Calculated properties

Task: estimate the DFT (r2SCAN) result for Ti6CuZn (P4/mmm).
Answer: avg. Bader charge (Ti) 0.58 e, avg. Bader charge (Cu) -1.82 e and avg. Bader charge (Zn) -1.63 e